First-principles data

- rhombohedral LiNbS3 (R3c): mBJ hole mass (harmonic mean over directions) 0.872 m_e
- rhombohedral Pd3Cu3Ge2 (R-3m), at 4 GPa: PBEsol density of states within about 0.2 eV of the Fermi level 0.407 states/eV per atom
- rhombohedral MoReSe4 (R3m): rev-vdW-DF2 net moment 0.07 μB/atom
- rock-salt LiCl (Fm-3m), -2% biaxial strain in the (110) plane: PBEsol energy relative to the unstrained cell 3.559 meV/atom, mean in-plane stress, positive in tension -1.643 GPa
- monoclinic CdHg2Se3 (C2): PBE0@PBE theoretical smallest direct gap 1.985 eV
- trigonal ordered HgS0.5Te0.5 (P3m1), +1% biaxial strain in the (0001) plane, other dimensions held: Stillinger-Weber (force field) (remark: without LO-TO splitting) top optical phonon 322 cm-1
- tetragonal Ca2CoAg (P4/mmm), -2% biaxial strain in the (001) plane: revPBE theoretical band gap 0.00 eV
- tetragonal bilayer strontium ruthenate (I4/mmm): PBEsol lattice constant a 3.902 Å, lattice constant c 20.30 Å, density 6.199 g/cm³, mean distance to the nearest neighbour 2.107 Å, shortest distance from O to its first shell of neighbours 1.951 Å, longest distance from O to its first shell of neighbours 1.995 Å; vs experimental value: a = 3.89, c = 20.552 Å (Sr3Ti2O7 type)
- monoclinic Ti3VB4 (Pm): PBE density of states within about 0.2 eV of the Fermi level 0.491 states/eV per atom
- monoclinic InSc3Al2N6 (Cm): PBEsol mean electron mass 0.68 m_e
- monoclinic AuLuCl4 (C2/m): RPBE (remark: doubtful) hole mass (harmonic mean over directions) 1.876 m_e
- tetragonal ordered Sn0.5Ge0.5O2 (I4_1md): SevenNet-0 (machine-learned potential) volume 11.2 Å³/atom